Calculated properties

3R-WS2 (R3m) by LDA -> ΔH$_{f}$ -1.0 eV atom⁻¹; vs experimental value: WS2 (hexagonal, P63/mmc): formation enthalpy -259.4 kJ/mol (298 K)